Calculated properties

According to r2SCAN, Zr3Co8Cu (space group R3m) has a formation energy per atom of -0.17 eV atom⁻¹.
At the G0W0@r2SCAN level, Ti4ScN4 (space group I4/m, No. 87) shows a hot-electron lifetime at 2 eV (G0W0) of 4.6 fs, an inelastic mean free path of electrons at 2 eV from one-shot GW of 0.82 nm, an inelastic mean free path of electrons at 5 eV from one-shot GW of 0.3 nm, a G0W0 quasiparticle lifetime of holes 2 eV below the Fermi level of 5.1 fs and a G0W0 hole inelastic mean free path at 2 eV of 1.2 nm.
At the HSE06 level, Mg3TeO6 (magnesium orthotellurate) (space group R-3, No. 148) shows a calculated direct band gap of 5.45 eV, a bandgap calculated with spin–orbit coupling (SOC) of 5.22 eV, a mass density of 4.48 g/cm^3 and an energy relative to competing phases of -54 meV atom⁻¹. When Mg3TeO6 (R-3) is measured, the density is 4.47 g/cm³ (rhombohedral Mg3TeO6 type, X-ray density).
According to r2SCAN, Ga3Mn5 (space group Cmmm, No. 65) has a largest atom-resolved magnetic moment of 3.54 Bohr magnetons, a saturation magnetization of 0.00 T, a magnitude of the spin polarisation P at the Fermi energy of 0.00 % and an energy by which FM order is favored over the best competing order of -62 meV per magnetic atom.
At the r2SCAN level, ordered Zr0.25Ti0.75As (space group P3m1, No. 156) shows a bulk modulus K of 126 GPa.
According to PBEsol, wurtzite gallium(III) nitride (space group P63mc, No. 186) has a total magnetic moment per atom of 0.00 μ_B/atom.
At the r2SCAN level, Sn3Se4 (space group R-3m, No. 166) shows a shear modulus of elasticity of 11 GPa and a tensile modulus of 30 GPa.
At the r2SCAN+rVV10 level, K2Si2S5 (space group C2/c, No. 15) shows a total magnetic moment per atom of 0.00 μ_B/atom.